DFT results

two-atom system of uncharged Zr and Pb in free space, lowest electronic state found, relative to the separate atoms; scalar-relativistic ωB97M-V (remark: not checked against measurements); interaction potential at an internuclear distance of 0.35 Å 11001.0 eV; interaction potential at an internuclear distance of 0.4 Å 7579.1 eV; interaction potential at an internuclear distance of 0.45 Å 5305.5 eV; interaction potential at an internuclear distance of 0.5 Å 3797.5 eV; interaction potential at an internuclear distance of 0.6 Å 2095.7 eV; interaction potential at an internuclear distance of 0.7 Å 1232.6 eV